When monoclinic C2 Eu1 K1 O6 (C2/c, #15) is calculated with r2SCAN, the mean Bader effective charge QB of K is 0.89 e, the mean Bader effective charge QB of Eu is 2.20 e, the mean Bader effective charge QB of C is 2.37 e and the mean Bader effective charge QB of O is -1.30 e. We ran r2SCAN on monoclinic Pd1 Pt1 Sb2 Y2 (Pm, #6) and found that its mean Bader effective charge QB of Y is 1.75 e, its mean Bader effective charge QB of Pd is -1.06 e, its mean Bader effective charge QB of Pt is -1.49 e and its mean Bader effective charge QB of Sb is -0.48 e. When La3Ag2Zn3 (Cmcm) is calculated with r2SCAN, the mean Bader effective charge QB of La is 1.29 e, the mean Bader effective charge QB of Ag is -0.96 e and the mean Bader effective charge QB of Zn is -0.66 e. We ran r2SCAN on tetragonal Ca2 Ge4 Ir1 Pd3 (P-4m2, #115) and found that its mean Bader effective charge QB of Ca is 1.44 e, its mean Bader effective charge QB of Ir is -0.89 e, its mean Bader effective charge QB of Pd is -0.75 e and its mean Bader effective charge QB of Ge is 0.07 e. We ran r²SCAN+rVV10 on tetragonal Fr4 O4 Os1 (I4/m, #87) and found that its mean Bader effective charge QB of Fr is 0.82 e, its mean Bader effective charge QB of Os is 1.54 e and its mean Bader effective charge QB of O is -1.21 e. We ran r²SCAN+rVV10 on orthorhombic As4 Sr3 Ta1 (Pnma, #62) and found that its mean Bader effective charge QB of Sr is 1.43 e, its mean Bader effective charge QB of Ta is 1.27 e and its mean Bader effective charge QB of As is -1.39 e. We ran r2SCAN on TiPt5Zn2 (I4/mmm) and found that its mean Bader effective charge QB of Ti is 1.70 e, its mean Bader effective charge QB of Pt is -0.59 e and its mean Bader effective charge QB of Zn is 0.63 e. We ran r2SCAN on orthorhombic Cr5 Ir1 V6 (Immm, #71) and found that its mean Bader effective charge QB of V is 0.62 e, its mean Bader effective charge QB of Cr is -0.31 e and its mean Bader effective charge QB of Ir is -2.19 e. When tetragonal Cu1 Pd1 Zr2 (P4/mmm, #123) is calculated with r2SCAN, the mean Bader effective charge QB of Zr is 1.39 e, the mean Bader effective charge QB of Pd is -1.68 e and the mean Bader effective charge QB of Cu is -1.11 e. When tetragonal Ca4 H6 O1 (P42/nmc, #137) is calculated with r2SCAN, the mean Bader effective charge QB of Ca is 1.51 e, the mean Bader effective charge QB of O is -1.49 e and the mean Bader effective charge QB of H is -0.76 e. We ran r²SCAN+rVV10 on hexagonal Br1 Cs1 O6 Sb4 (P6/mmm, #191) and found that its mean Bader effective charge QB of Cs is 0.91 e, its mean Bader effective charge QB of Sb is 1.85 e, its mean Bader effective charge QB of O is -1.26 e and its mean Bader effective charge QB of Br is -0.76 e. We ran r2SCAN on hexagonal As1 P1 Ti1 Zr1 (P-6m2, #187) and found that its mean Bader effective charge QB of Zr is 1.67 e, its mean Bader effective charge QB of Ti is 1.49 e, its mean Bader effective charge QB of As is -1.39 e and its mean Bader effective charge QB of P is -1.77 e. We ran r2SCAN on Y3MnGa3Ge2 (P-62m) and found that its mean Bader effective charge QB of Y is 1.57 e, its mean Bader effective charge QB of Mn is -0.18 e, its mean Bader effective charge QB of Ga is -0.48 e and its mean Bader effective charge QB of Ge is -1.54 e. We ran r2SCAN on trigonal Au6 Ca2 In1 (P-3m1, #164) and found that its mean Bader effective charge QB of Ca is 1.49 e, its mean Bader effective charge QB of Au is -0.60 e and its mean Bader effective charge QB of In is 0.65 e. When monoclinic Ac1 Fe2 O6 Y1 (Cm, #8) is calculated with r²SCAN+U, the mean Bader effective charge QB of Y is 2.23 e, the mean Bader effective charge QB of Fe is 1.88 e, the mean Bader effective charge QB of Ac is 2.28 e and the mean Bader effective charge QB of O is -1.38 e. We ran r²SCAN+rVV10 on AsOF (Pna21) and found that its mean Bader effective charge QB of As is 1.93 e, its mean Bader effective charge QB of O is -1.21 e and its mean Bader effective charge QB of F is -0.72 e.